ordered In0.8Al0.2P (100) in I-4m2, film thickness 6.1 Å | DFT-PBEsol | surface energy per unit area 0.79 J/m^2
tetragonal Pt3Al in P4/mbm, Na dopant on a Pt site (Na_Pt) (site 3 of 3), with 4.17% sodium | DFT (r2SCAN) (remark: doubtful: the cells may differ in a second way, such as a distortion that only some of them made, so their differences needn't come from the stated change) | mean distance between the dopant and its 12 nearest neighbours 2.823 Å
Co2Ni (101) in I4_1/amd, film thickness 10.3 Å | r2SCAN+rVV10 | magnetization M 1.49 μB/atom
RuSeTe in P2_1/c, Bi dopant on a Te site (Bi_Te), site fraction 1/8 | DFT (r2SCAN) | lattice parameter along the a axis 6.458 Å | unit-cell edge length b 6.247 Å | lattice constant c 6.467 Å | mean distance between the dopant and its 4 nearest neighbours 2.708 Å | relative variation of the volume per atom 0.622 %
In2GaAlO6 in P1, neutral In vacancy (4-fold site), 30-atom cell, from the pure elements | MACE-MPA-0 (machine-learned potential) | formation energy 6.78 eV
In3GaP3Sb in Amm2 | hybrid DFT (HSE06) | V/N 26.4 Å³ per atom
Nb2FeGa3 (10-10) in P6_3/mmc, film thickness 4.4 Å | SOGGA | magnetization M 0.22 μB/atom
CoNi4Cu2 in C2/m | PET-OMat-S (machine-learned potential) | incompressibility 187 GPa
BaPt2Zn2 in I4/mmm | DFT (r2SCAN) | lattice parameter along the a axis 4.367 Å | lattice constant c 10.96 Å | ρ 10.46 g/cm^3 | mean NN distance 2.742 Å | smallest interatomic separation 2.585 Å
BaCa2Mg in C2/m | DFT-PBEsol | density of electronic states g(E) within roughly 0.4 eV on either side of the Fermi level 1.133 states/eV per atom
Ge2C (110) in I4_1/amd, film thickness 3.7 Å | DFT-PBEsol | work function 4.83 eV
ordered La2FeAl0.5Ga0.5C in I4/mmm | LDA+SOC | density of electronic states g(E) within roughly 0.4 eV on either side of the Fermi level 0.840 states/eV per atom | maximum local spin moment 0.207 μ_B | max. abs. orbital moment on a single atom 0.027 μ_B